[r2SCAN+rVV10] bare Ru(0001), tetrakis(dimethylamido)hafnium adsorbed on a full inhibitor layer of benzenethiol (bound by PhSH → C6H5S* + ½ H2; 1.9 per nm²), 1.57 nm² cell (remark: not checked against measurements): energy of molecular adsorption, with negative values meaning bound = -0.90 eV
[rev-vdW-DF2//r2SCAN+rVV10] amorphous HfO2 with 6.7 F per nm², reaction [C2H6N]* + MoCl5 → Cl* + [C2H6N]MoCl4 at a full inhibitor layer of (dimethylamino)trimethylsilane (bound by SiMe3(NMe2) + F* → C2H6N* + SiC3H9F; 2.5 per nm²), 1.19 nm² cell (remark: not checked against measurements; in the adsorbed product the ligand only bridges to the surface; one patch of a glass that a learned potential made; other bonds change too; the slab has a lower form): adsorbed-product state energy with respect to the isolated reactants = -1.58 eV
[rev-vdW-DF2//r2SCAN+rVV10] clean W(110), reaction MoO2Cl2 → MoO2Cl* + Cl* at a full inhibitor layer of butanethiol (bound by BuSH → C4H9S* + ½ H2; 6.1 per nm²), less one molecule per cell,, 1.48 nm² cell (remark: not checked against measurements; the inhibitors move aside, over an unknown barrier; the reference layer relaxed to a lower form): adsorbed-product state energy with respect to the isolated reactants = -3.51 eV
[HSE06-D3(BJ)//r2SCAN+rVV10] amorphous SiO2 surface bearing 4.1 OH groups per nm², reaction C6H15Si* + H2O → C6H16OSi + H* at a full inhibitor layer of butyl(dimethylamino)dimethylsilane (bound by SiMe2(nBu)(NMe2) + H* → SiC6H15* + C2H7N; 2.1 per nm²), 1.45 nm² cell (remark: r2SCAN+rVV10 missed its lab check on layers' densities and losses; a higher saddle may lie on the way; one patch of a glass that a learned potential made; the slab has a lower form): energy barrier with respect to the adsorbed state = 1.45 eV, apparent activation energy relative to the separated reactants = 1.04 eV